Calculated properties

Q: What does r2SCAN ΔSCF on r2SCAN+rVV10 geometries give for a C atom (bonded to 3 H and Ga, and to Hf of the surface) of intact adsorbed GaMe3 on clean m-HfO2(001) (coverage 0.95 per nm²) (remark: its lab check passed, but had no case like this; the surface is metastable, as it has a lower form)?
A: The C 1s BE (vs. E_vac of the adsorbate-free surface, one-point calibration to experiment) is 288.96 eV.

Q: What does HSE06 ΔSCF on r2SCAN+rVV10 geometries give for a C atom (bonded to 3 H and Si; one of 3 alike) of intact adsorbed SiMe3(OMe) on bare anatase TiO2(101) (coverage 0.86 per nm²) (remark: its lab check passed, but had no case like this)?
A: The C 1s BE (vs. E_vac of the adsorbate-free surface, one-point calibration to experiment) is 290.10 eV.

Q: What does PBEsol ΔSCF on r2SCAN+rVV10 geometries give for a C atom (in C2H5Cl3W; bonded to 2 H, C and W) of the adsorbed product of the step O-WCl4* + BEt3 → O-WEtCl3* + BEt2Cl (earlier: WCl5 binds at O-H and loses Cl as HCl) on silanol-terminated SiO2 (α-cristobalite, (101) face) with 4.9 single ≡Si–OH sites per nm² (coverage 0.61 per nm²) (remark: its lab check passed, but had no case like this; the product may have lower forms)?
A: The C 1s BE (vs. E_vac of the adsorbate-free surface, one-point calibration to experiment) is 289.81 eV.

Q: What does r2SCAN ΔSCF on r2SCAN+rVV10 geometries give for a C atom (bonded to H, O and C, and to 2 W of the surface) of intact adsorbed butanal on bare W(110) (coverage 0.88 per nm²) (remark: its lab check passed, but had no case like this)?
A: The EB(C 1s) (EF = 0, calibrated to one experimental line) is 285.74 eV.

Task: estimate the HSE06 ΔSCF on r2SCAN+rVV10 geometries result for a C atom (in a molecule with no bond to the surface; bonded to 3 H and O) of intact adsorbed Hf(MeCp)2Me(OMe) on (0001)-oriented α-Al2O3 with its surface hydroxylated to 15.3 bridging OH per nm² (coverage 0.73 per nm²) (remark: its lab check passed, but had no case like this).
Answer: C 1s BE (vs. E_vac of the adsorbate-free surface, one-point calibration to experiment) 290.58 eV

Q: What does RPBE ΔSCF on r2SCAN+rVV10 geometries give for a C atom (bonded to 3 H and N; C-N 1.45 Å; one of 4 alike) of intact adsorbed Sn(NMe2)4 on bare Al(111) (coverage 0.91 per nm²) (remark: its lab check passed, but had no case like this; partly dissociated, with a bond stretched by over 18%; at best metastable, as a reacted form is lower; the hole is probably overscreened in this small cell; a charge-transfer final state, so the main line may lie higher)?
A: The EB(C 1s) (EF = 0, calibrated to one experimental line) is 285.73 eV.

Task: estimate the PBEsol ΔSCF on r2SCAN+rVV10 geometries result for a C atom (bonded to 3 H and C; 3.5 Å above the adsorbate-free surface's top heavy atom; one of 3 alike) of intact adsorbed SiH2(NEt2)2 on adsorbate-free β-Si3N4(0001) (coverage 0.67 per nm²) (remark: its lab check passed, but had no case like this; the surface is metastable, as it has a lower form; partly dissociated, with a bond stretched by over 18%; at best metastable, as a reacted form is lower).
Answer: C 1s BE (vs. E_vac of the adsorbate-free surface, one-point calibration to experiment) 290.81 eV

Task: estimate the r2SCAN ΔSCF on r2SCAN+rVV10 geometries result for a C atom (in C5H7O2; bonded to O and 2 C; one of 2 alike) of reacted acetylacetone (enol) (split into C5H7O2 (on Si) and H (on Si)) on bare Si(111), with adatoms and rest atoms (2×2) (coverage 0.65 per nm²) (remark: the real surface's full reconstruction is left out; other products may be lower; less sure, as electrons probably drifted into a level that the hole pulls down).
Answer: C 1s BE (vs. E_vac of the adsorbate-free surface, one-point calibration to experiment) 291.07 eV

Task: estimate the PBEsol ΔSCF on r2SCAN+rVV10 geometries result for a C atom (in C12H31MoN4, which has no bond to the surface; bonded to N and 3 C; one of 2 alike) of reacted Mo(NtBu)2(NMe2)2 (turned into C12H31MoN4 (with H from the slab, with no bond to the surface)) on Ru(0001) with 1 ML of H in fcc sites (coverage 0.63 per nm²) (remark: its lab check passed, but had no case like this; other products may be lower; the hole is probably overscreened in this small cell; a charge-transfer final state, so the main line may lie higher).
Answer: EB(C 1s) (EF = 0, calibrated to one experimental line) 286.77 eV

Q: What does PBEsol ΔSCF on r2SCAN+rVV10 geometries give for a C atom (in C8H20N2Si; bonded to 3 H and C; 3.1 Å above the adsorbate-free surface's top heavy atom; one of 2 alike) of reacted SiH2(NEt2)2 (split into C8H21N2Si (on Mo) and H (on Mo)) on clean Mo(110) (coverage 0.65 per nm²) (remark: its lab check passed, but had no case like this; other products may be lower)?
A: The EB(C 1s) (EF = 0, calibrated to one experimental line) is 284.63 eV.

Task: estimate the r2SCAN ΔSCF on r2SCAN+rVV10 geometries result for a C atom (bonded to 3 H and Si; one of 2 alike) of intact adsorbed SiMe2(NMe2)2 on clean Cu(100) (coverage 0.99 per nm²) (remark: its lab check passed, but had no case like this; the hole is probably overscreened in this small cell).
Answer: EB(C 1s) (EF = 0, calibrated to one experimental line) 284.87 eV